formula; space group; case; functional; result
monoclinic MoNbAs2; Pc, #7; superlattice with a 2 + 2 repeat; GGA-PBEsol; "mean density of states in a window of roughly ±0.4 eV centred on E_F 0.505 states/eV per atom; Hill shear modulus 101.2 GPa; E_VRH 257.6 GPa; Poisson's ratio (Hill) 0.273; v_L (polycrystal) 6.161 km/s; isotropic aggregate V_S 3.441 km/s"
tetragonal HgAgNi8Hf2; P-4m2, #115; superlattice with a 1 + 1 repeat; r²SCAN; mean density of states in a window of roughly ±0.4 eV centred on E_F 0.670 states/eV per atom
tetragonal PdNbTa; P4/nbm, #125; superlattice with a 2 + 2 repeat; DFT-LDA; mean density of states in a window of roughly ±0.4 eV centred on E_F 0.917 states/eV per atom
tetragonal IrTi; -; -; r²SCAN; mean density of states in a window of roughly ±0.4 eV centred on E_F 0.844 states/eV per atom
trigonal PdTeSe; P3m1, #156; superlattice with a 3 + 3 repeat; HSEsol; mean density of states in a window of roughly ±0.4 eV centred on E_F 0.387 states/eV per atom
NiAs-type ScTe; P63/mmc; -; optPBE-vdW; mean density of states in a window of roughly ±0.4 eV centred on E_F 0.871 states/eV per atom
orthorhombic InCu3; Pmmn, #59; -; TM; mean density of states in a window of roughly ±0.4 eV centred on E_F 0.320 states/eV per atom
rhombohedral AlZn2La2Ca2; R-3m, #166; superlattice with a 2 + 2 repeat; HSE; mean density of states in a window of roughly ±0.4 eV centred on E_F 0.864 states/eV per atom
orthorhombic Zn2Ru2Y4BC; Pmma, #51; superlattice with a 2 + 2 repeat; HSE; mean density of states in a window of roughly ±0.4 eV centred on E_F 0.363 states/eV per atom
orthorhombic Al4CuNiCo2; Pmm2, #25; -; DFT-LDA; mean density of states in a window of roughly ±0.4 eV centred on E_F 0.428 states/eV per atom
ZrCuGeP; P4/nmm; -; r²SCAN; mean density of states in a window of roughly ±0.4 eV centred on E_F 0.164 states/eV per atom
hexagonal Zn3Ta; P-6m2, #187; -; r²SCAN; mean density of states in a window of roughly ±0.4 eV centred on E_F 0.477 states/eV per atom
orthorhombic Zn2Ag4Ba2SiGe; Pmn21, #31; superlattice with a 2 + 2 repeat; M11-L; mean density of states in a window of roughly ±0.4 eV centred on E_F 0.368 states/eV per atom
tetragonal AlCuV; P4/nmm, #129; -; WC; mean density of states in a window of roughly ±0.4 eV centred on E_F 0.588 states/eV per atom
CoPtCu; C2/m; -; r²SCAN; "mean density of states in a window of roughly ±0.4 eV centred on E_F 0.681 states/eV per atom; spin polarization near the Fermi level -56.14 %; maximum spin magnetic moment on a single atom 2.020 Bohr magnetons"
orthorhombic CuPdPtCo2Si; Pmm2, #25; superlattice with a 1 + 1 repeat; DFT-LDA; "mean density of states in a window of roughly ±0.4 eV centred on E_F 1.023 states/eV per atom; spin polarization near the Fermi level -59.78 %; maximum spin magnetic moment on a single atom 1.181 Bohr magnetons"
monoclinic CuPdTe2Se2; P2/m, #10; superlattice with a 1 + 1 repeat; r²SCAN; mean density of states in a window of roughly ±0.4 eV centred on E_F 0.517 states/eV per atom
orthorhombic Ga4ScHf; Pmma, #51; superlattice with a 2 + 2 repeat; DFT-LDA; mean density of states in a window of roughly ±0.4 eV centred on E_F 0.341 states/eV per atom
orthorhombic Al3CuRh2Pt2; Pmmm, #47; superlattice with a 3 + 3 repeat; GGA-PBEsol; mean density of states in a window of roughly ±0.4 eV centred on E_F 0.319 states/eV per atom
trigonal GaAl4Mn2Ge; P-3m1, #164; superlattice with a 2 + 2 repeat; GGA-PBEsol; "mean density of states in a window of roughly ±0.4 eV centred on E_F 0.686 states/eV per atom; spin polarization near the Fermi level -27.79 %; maximum spin magnetic moment on a single atom 0.957 Bohr magnetons"
tetragonal Ir6FeCr; P4/mmm, #123; superlattice with a 1 + 1 repeat; DFT-LDA; "mean density of states in a window of roughly ±0.4 eV centred on E_F 1.018 states/eV per atom; spin polarization near the Fermi level -2.08 %; maximum spin magnetic moment on a single atom 1.911 Bohr magnetons"
tetragonal ZnHf2; I4/mmm, #139; -; WC; mean density of states in a window of roughly ±0.4 eV centred on E_F 0.737 states/eV per atom
tetragonal SnCo2Ca2Si; P4mm, #99; superlattice with a 1 + 1 repeat; PBEsol+SOC; mean density of states in a window of roughly ±0.4 eV centred on E_F 0.789 states/eV per atom
hexagonal AuB2; P6/mmm, #191; -; r²SCAN; mean density of states in a window of roughly ±0.4 eV centred on E_F 0.303 states/eV per atom